{"formula": "Si", "case": "V(Si)-V(Si) complex, charge -1, spin 1/2, about Cs symmetry, nucleus: Si with 4 Si at 2.36 to 2.40 Å, 4.32 Å from the atom with the most spin, mean of 2 alike", "xc": "PBEsol on HSE06 geometries", "remark": "the ground state is unsure; may not be the lowest state of this charge; another electronic state than HSE06's; may be spin-contaminated; not the lowest state that a search found", "spin density integrated over the atom's Voronoi cell [electrons]": 0.038}
{"formula": "amorphous In-Ga oxide (In:Ga = 1:1)", "case": "O atom (bonded to 3 In and 1 Ga; to 2 In and 1 Ga without the defect; 3.32 Å from the defect) at interstitial H (charge +1; as a hydroxyl; nearest metals In at 2.7 Å, In at 2.7 Å, Ga at 2.8 Å, In at 2.8 Å and In at 2.9 Å)", "xc": "DFT-r2SCAN", "remark": "such values missed their lab check; a learned potential made the glass; includes a lasting rearrangement of the glass", "electric quadrupole coupling constant C_Q of the O-17 nucleus [MHz]": -1.99, "asymmetry parameter η of the electric field gradient tensor": 0.54}